First-principles data

At the LDA level, O-deficient, Al-doped monoclinic HfO2 (P21/c), 12.5% of cation sites holding Al and 3.12% of O sites empty for charge neutrality (in-plane lattice fixed to the polar phase's (111) plane at +2% biaxial strain, most stable orientation of this phase, one Hf28Al4O62 special quasirandom structure) (remark: not checked against measurements; the monoclinic phase is strongly distorted) shows a mean static dielectric constant at fixed strain of 25.5, a static permittivity normal to the film at fixed strain, with its long axis at about 55° to the film's normal, its twofold axis at about 55° to the film's normal and the normal within its acute angle of 18.7, a tr(ε_∞)/3 of 4.71, a smallest eigenvalue of the static ε_r tensor at zero strain change of 16.2, an intermediate principal clamped static permittivity ε^S of 21.8 and a largest principal low-frequency dielectric constant, clamped (fixed strain) of 38.5.

According to LDA, HfO2:Sr (Pca2₁, 6.25% cation-site substitution, 3.12% of O sites vacant for charge balance) ((111) epitaxial film, -2% biaxial strain, alloy modeled by one Hf30Sr2O62 SQS) (remark: not checked against measurements) has a mean static dielectric constant at fixed strain of 22.1, a film k value (static, out-of-plane, fixed strain) of 24.8, a tr(ε_∞)/3 of 5.04, a clamped static relative permittivity along a (long axis) of 19.1, a clamped static relative permittivity along b of 21.5 and a static k value along the polar c axis at fixed strain of 25.8.